KCu2H3Se2O10 (C2/m), (11-2) surface, ending in half a plane of O over HO (out of HO2), CuHSeO2 (out of KCuHSe2O2), HO (out of HO2), half a plane of O and Cu, from the bulk band edges by HSE06 => IP 8.9 eV
(01-12)-oriented ScIn(BO3)2 surface (R-3, no. 148), outermost layer half a layer of B2O2, subsurface 2 O, from the bulk band edges by HSE06 => IP 9.1 eV
(100)-oriented BaLa2O4 surface (Pnma, no. 62), outermost layer half a layer of Ba, subsurface O, from the bulk band edges by HSE06 => IP 4.3 eV
Ge5Si11 (Cm), (001) surface, ending in half a plane of Ge over Ge and Ge, from the bulk band edges by r2SCAN => IP 4.6 eV
(11-1)-oriented KDy(CO3)2 surface (C2/c, no. 15), outermost layer O (out of CO2), subsurface CO (out of CO2) and K, from the bulk band edges by HSE06 (remark: 4f levels left out) => IP 7.7 eV
(100)-oriented Mg4TeSe2S surface (P-4m2, no. 115), outermost layer Mg2Se2, subsurface Mg2TeS, from the bulk band edges by r2SCAN+rVV10 => IP 5.8 eV
C8H7NdO9 (P-1), (001) surface, ending in O (out of HO) over O, half a plane of C, H, H (out of HO) and HO, from the bulk band edges by HSE06 (remark: 4f levels left out) => IP 9.9 eV
(001)-oriented Ba2GeP2 surface (P21/c, no. 14), outermost layer Ge, subsurface Ba, from the bulk band edges by r2SCAN+rVV10 => IP 3.1 eV